Q: What does r²SCAN give for Zn incorporated on the Al sublattice (Zn_Al) in theta-copper dialuminide (remark: not checked against measurements)?
A: The lowest principal elastic dipole moment (positive sign: defect expands the lattice) is -2.0 eV, the intermediate eigenvalue of the elastic dipole tensor (positive for lattice expansion) is -0.3 eV and the highest principal component of the elastic dipole tensor, P_max (positive for expansion of the host) is 0.5 eV.

Task: estimate the PBE0-D3(BJ)/SMD//B3LYP-D4 result for aqueous-phase Si–N bond breaking by HF in silicon nitride modeled by the Si(NH2)3-NHSiF3 cluster (with 3 extra explicit water molecules and 1 M etchant, via an associative route) (remark: this method missed its lab check; in ωB97M-V/SMD it lies below a neighboring minimum, so is no barrier from that side).
Answer: Gibbs free energy of TS2 (2 H transfers) relative to the separated reactants at 25 °C -22.4 kJ mol⁻¹

Q: What does rev-vdW-DF2//r²SCAN+rVV10 give for the reaction HfI4 → HfI3* + I* at a full inhibitor layer of butanethiol (bound by BuSH → C4H9S* + ½ H2; 5.7 per nm²), less one molecule per cell, on clean (0001) facet of Ru (in-plane cell area 1.57 nm²) (remark: not checked against measurements; the top may be a constrained point on the way into the layer)?
A: The apparent activation energy relative to the separated reactants is 2.43 eV and the transition-state energy difference between the inhibited and uninhibited surfaces (inhibited − uninhibited, each at its best site) is 7.36 eV.

Task: estimate the r²SCAN+rVV10 result for antipolar Pbca-Hf0.5Zr0.5O2 with 6.25% of the host cations replaced by aluminum and 1.56% of the oxygen sites left vacant to compensate (in-plane lattice fixed to the polar phase's (001) plane at +3% biaxial strain, most stable orientation of this phase, one Hf15Zr15Al2O63 special quasirandom structure) (remark: not checked against measurements).
Answer: min(a_pc, b_pc, c_pc) 4.877 angstrom, intermediate axis length of the pseudocubic unit cell 5.169 angstrom and largest pseudocubic lattice parameter 5.397 angstrom